DFT results

Crystal	Symmetry	Case	Functional	Remark	Result	experiment
WTiNaKN4	I-4	-	DFT (PBEsol)	-	average electron effective mass 1.06 m₀	-
Hf2ZrCN2	Imm2	-	PET-OMat-S (machine-learned potential)	-	bulk modulus K 239 GPa	-
brookite TiO2	Pbca	+4.5% shear strain between [100] and [001]	r2SCAN meta-GGA	-	softest optical mode frequency at q = 0 (negative if unstable) 111.8 cm-1	-
In2Ni	Fm-3m	-	SCAN+rVV10	-	volume 19.1 Å3/atom	-
GaCd2CuTe4	I-42m	-	HSE06 hybrid DFT	-	theoretical Eg (direct) 1.278 eV	-
TaRbF6	Fm-3m	+2% [001] uniaxial strain, lateral dimensions fixed	DFT (PBEsol)	-	E_strained − E_unstrained 0.931 meV per atom; σ (uniaxial, tension positive) 0.527 GPa	-
NiPdO2	R-3m	ε_biax = -1% in the (0001) plane	MACE-MPA-0 (machine-learned potential)	-	softest optical mode frequency at q = 0 (negative if unstable) 108.8 cm-1	-
Cs2RhClBr5	I4mm	-	HSE12s	-	maximum atom-resolved spin moment 0.796 μ_B	-
3R-MoSe2	R3m	-3% uniaxial strain along [11-20], other dimensions held	HSE06+D3	-	theoretical Eg (direct) 2.203 eV; E_strained − E_unstrained 12.42 meV per atom; σ (uniaxial, tension positive) -6.670 GPa	unstrained MoSe2 (P63/mmc): smallest direct gap 1.42 eV (bulk)
Ba3OS2	P-3m1	-	DFT (PBEsol)	-	average electron effective mass 0.43 m₀	-
K2Na2SeTe	P4mm	-	DFT (PBEsol)	-	average electron effective mass 0.23 m₀	-
Ag2Pd3Zn	P4/mmm	-	PET-OMat-S (machine-learned potential)	without LO-TO splitting	highest phonon wavenumber at q = 0 (without LO–TO splitting) 203 cm-1	-
CuRu2	I4/mmm	in the unit cell of Ru2Pt	DFT (PBEsol)	-	ρ(300 K) 9.6 micro-ohm cm	-
Cs2Fe4Se3S	Amm2	-	GAM	-	D(E) averaged from about 0.2 eV below to about 0.2 eV above EF 0.440 states/eV per atom	-
AlRuBa2O6	Fm-3m	+3% [110]/[001] shear strain	HSE06 hybrid DFT	not the ground state	theoretical energy gap 1.87 eV	-
MoZrSi4C6	Pmm2	-	WC	doubtful: it includes the strain energy of another functional's geometry	ΔEf -0.01 eV/atom	-
InB6P7	Imm2	-	MACE-MPA-0 (machine-learned potential)	-	bulk modulus K 117 GPa	-
CsLiCu2Br4	I222	-0.5% uniaxial strain along [100]	vdW-DF3-opt1	-	theoretical energy gap 2.20 eV	-
SnTe	R-3m	-	rVV10	without LO-TO splitting	highest phonon wavenumber at q = 0 (without LO–TO splitting) 155 cm-1	-
Sc6Al2O	Fm-3m	-	SevenNet-0 (machine-learned potential)	-	volume 18.6 Å3/atom	-
GaAlN2	P-4m2	-	r2SCAN meta-GGA	-	theoretical energy gap 3.24 eV	-
Ag2B	Immm	-	DFT (PBEsol)	-	ΔEf 0.74 eV/atom	-
YCa2S3	P-3m1	uniaxial strain ε = +3% along [0001]	HSE06 hybrid DFT	-	volume 22.4 Å3/atom	-
BIn3N3P	Amm2	-	PET-OMat-S (machine-learned potential)	-	ΔEf -0.02 eV/atom	-
MgTi2Pd3	P4/mmm	-	r2SCAN meta-GGA	-	volume 15.5 Å3/atom	-
Mo4SiCN2	Pmm2	-	optB88-vdW	-	volume 11.6 Å3/atom	-
Ag3Te	Pm-3m	-	CHGNet 0.3.0 (machine-learned potential)	-	volume 20.9 Å3/atom	-
AlB2N3	P63mc	ε_biax = -1% in the (0001) plane	r2SCAN meta-GGA	without LO-TO splitting	highest phonon wavenumber at q = 0 (without LO–TO splitting) 1264 cm-1	-
HgCdZn2S3Se	Pm	-	HSE06 hybrid DFT	-	theoretical Eg (direct) 1.532 eV	-
GaZnCuSr	R3m	-	r2SCAN meta-GGA	-	phonon contribution to the basal-plane electrical resistivity at 300 K 20.93 micro-ohm cm; ρc (phonon-limited, 300 K) 84.78 micro-ohm cm; electron-phonon interaction constant lambda 0.645; conduction-electron mean free path at 300 K 5.672 nm	-
Ga3La4Si5	Cm	in the unit cell of Sc4Ga3Si5	r2SCAN meta-GGA	without LO-TO splitting	highest phonon wavenumber at q = 0 (without LO–TO splitting) 489 cm-1	-
Tl2Li2STe2Se	C2	-	HSEsol	-	theoretical energy gap 1.55 eV	-